Computed values

zinc-blende GaAs (F-43m), Si on As's site next to a vacancy of Ga, charge -2 by DFT-r2SCAN => mean Bader charge on 3 As atoms at 2.8 Å from the defect centre -0.55 e, mean Bader charge on 3 Ga atoms at 3.0 Å from the defect centre 0.51 e, mean Bader charge on 3 Ga atoms at 4.1 Å from the defect centre 0.63 e, mean Bader charge on 2 Ga atoms at 4.2 Å from the defect centre 0.63 e, mean Bader charge on 3 Ga atoms at 4.9 Å from the defect centre 0.64 e, mean Bader charge on 3 As atoms at 5.0 Å from the defect centre -0.66 e
gas-phase dissociative electron attachment e⁻ + InF3(NHMe2) → InF3⁻ + HNMe2 by B2GP-PLYP-D3(BJ)//ωB97X-D3(BJ) (remark: not checked against measurements) => thermochemical threshold at 0 K -0.77 eV
aqueous [Hf(O2)(OH)3(H2O)2]⁻, pentagonal bipyramidal, singlet, ligand bound by 2 O; ligand, in any protonation state: peroxide by ωB97M-V/SMD//B3LYP-D4 with 12 explicit outer waters => sum of IAO charges on the outer-shell water molecules -0.39 e
Si, Au-C pair (Au$_{\mathrm{Si}}$–C$_{\mathrm{i}}$), charge 0, spin 3/2, about Cs symmetry, nucleus: C with 3 Si at 1.81 to 1.83 Å, part of the defect and with the most spin by DFT-HSE06 (remark: a state with opposed spins is lower; the ground state is unsure) => ¹³C hyperfine A-tensor eigenvalue closest to zero 1.51 MHz, principal ¹³C hyperfine coupling constant of intermediate magnitude 4.03 MHz, largest-magnitude principal value of the ¹³C hyperfine tensor 51.7 MHz, core spin-polarisation contribution to the ¹³C Fermi contact term -20.7 MHz